{"compound": "GeBi2S2Te2", "space_group": "Imm2", "method": "DFT-r2SCAN", "longest distance from Te to its first shell of neighbours [Å]": 3.528}
{"compound": "MgZn5S6", "space_group": "C222", "system": "-3% uniaxial strain along [001]", "method": "DFT-r2SCAN", "onset of strong absorption (10 per μm) [eV]": 4.266, "reflectance at 589 nm [%]": 17.23, "refractive index at 589 nm": 2.419, "extinction coefficient at 589 nm": 0.000, "refractive index at 193 nm": 3.055}
{"compound": "Sc5AsSe4", "space_group": "Immm", "method": "MACE-MPA-0 (machine-learned potential)", "volume [Å³ per atom]": 20.4}
{"compound": "Ta10Nb3", "space_group": "P-1", "system": "at 3 GPa", "method": "DFT-r2SCAN", "longest distance from Nb to its first shell of neighbours [Å]": 2.854, "change in volume [%]": -1.475}
{"compound": "BaCaCu4O6", "space_group": "P2_1/m", "method": "DFT-r2SCAN", "formation energy [eV per atom]": -1.48}
{"compound": "La4PdO7", "space_group": "C2/m", "system": "-3% uniaxial strain along [100]", "method": "DFT-PBEsol", "remark": "doubtful: the gap is so narrow that the bands may be inverted", "hole mass (harmonic mean over directions) [m_e]": 1.945}
{"compound": "CaMgAu4", "space_group": "F-43m", "method": "DFT-PBEsol", "density [g/cm³]": 11.99, "mean distance to the nearest neighbour [Å]": 2.907, "lattice constant a [Å]": 7.786, "mean distance from the Au site to its 6 nearest neighbours [Å]": 2.753}
{"compound": "C14H14I2N2OZn", "space_group": "P-1", "method": "r2SCAN+D3(BJ)", "remark": "doubtful", "hole mass (harmonic mean over directions) [m_e]": 2.699}
{"compound": "Mn2Fe3AlS8", "space_group": "R-3m", "method": "DFT-PBEsol", "density of states within about 0.4 eV of the Fermi level [states/eV per atom]": 0.770, "spin polarisation near the Fermi level [%]": 43.33, "largest spin moment on one atom [μB]": 3.525}
{"compound": "C40 CrSi2", "space_group": "P6_222", "system": "+1.5% biaxial strain in the (0001) plane, other dimensions held", "method": "DFT-HSE06", "mean distance to the nearest neighbour [Å]": 2.449, "shortest distance from Cr to its first shell of neighbours [Å]": 2.451, "longest distance from Cr to its first shell of neighbours [Å]": 2.552}
{"compound": "Mg3PdAu5Zn3", "space_group": "Imm2", "method": "DFT-r2SCAN", "theoretical band gap [eV]": 0.00}
{"compound": "MgVGaO4", "space_group": "Imma", "method": "MACE-MPA-0 (machine-learned potential)", "shear modulus (Hill average) [GPa]": 79.31, "Young's modulus (Hill average) [GPa]": 206.7, "Poisson's ratio (Hill average)": 0.303, "longitudinal speed of sound in a polycrystal [km/s]": 7.808, "transverse speed of sound in a polycrystal [km/s]": 4.149, "elastic Debye temperature [K]": 625.2}